| Compound | Space group | System | Theory | Remark | Computed band gap [eV] | measured |
|---|---|---|---|---|---|---|
| CoAg | P2/m, #10 | lattice parameters set to CoCu values | PBE | - | 0.00 | - |
| Pd2CoNiO4 | C2/m | - | PBE | - | 0.00 | - |
| SnSiS4 | P2, #3 | - | PBE0 | - | 3.36 | - |
| NbW2Mo2 | Fmm2, #42 | -1.5% equibiaxial strain in (001) | PBEsol | - | 0.00 | - |
| TiO2 | P4_2/mnm, #136 | lattice parameters set to GeO2 values | GW (G₀W₀@PBE) | - | 3.41 | unstrained TiO2 (rutile, P42/mnm): band gap = 3.1 eV (bulk) |
| CoCu3Al5 | P2/m, #10 | under 4 GPa pressure | PBE | - | 0.00 | - |
| WMo3Te8 | P-6m2, #187 | - | optB86b-vdW | - | 0.73 | - |
| HfZrTi2O8 | Cm, #8 | - | RPBE | doubtful: the cell may not be fully relaxed | 2.26 | - |
| Mn2PCl | R3m, #160 | - | PBEsol | - | 0.76 | - |
| Eu2SrPBi | P4/mmm | on the lattice of Ba2SrPBi | PBE | - | 0.00 | - |
| Cs2TiF6 | P-3m1, #164 | - | HSE06 | - | 7.17 | - |
| AlInGa2O6 | R3, #146 | lattice parameters set to ScInGa2O6 values | r²SCAN | - | 2.75 | - |